Calculated properties

r2SCAN with HSE06 band edges predicts that nickel incorporated on the aluminum sublattice (Ni_Al) in B1 AlN has a (-2/-3) thermodynamic transition level above the valence band edge of 5.57 eV and a (-2/-3) thermodynamic transition level below the conduction band edge of 0.49 eV.